{"formula": "gallium monoarsenide", "case": "gallium-vacancy pair (Ga_As–Va_As), charge -1, atom: As with 4 Ga at 2.43 to 2.47 Å, 4.0 Å from the defect", "xc": "r2SCAN ΔSCF", "remark": "such values missed their lab check; one k-point can split like atoms by about 0.3 eV", "As 3d core-level binding energy shift from the defect-free crystal [eV]": -0.37, "initial-state contribution to the As 3d core-level shift relative to the perfect crystal [eV]": -0.36, "ΔEB(As 3d) due to final-state effects (vs. the pristine host) [eV]": -0.01}